We ran a mean-field microkinetic model on rev-vdW-DF2 (worse than guessing on published processes) on the three-pulse thermal ALD process for Al3Ti with Ti(C6H6)2 first, AlI3 second and H2 third on Al-terminated Al3Ti(110) (doses: 10 Pa for 2 s then 100 Pa for 10 s then 100 Pa for 10 s, with 5 s purges) (remark: this model missed its lab check; the model has no sink for the precursor's carbon, so any that stays limits growth; no growth of Al3Ti, with solid TiC favoured; that may be false, as this functional puts deposition too far uphill; not yet steady; the lack of growth may be false, as a ligand can't leave in the model) and found that its net Al growth per cycle (200 °C) is -0.0050 atoms/nm² and its net Ti growth per cycle (200 °C) is 0.00 atoms/nm².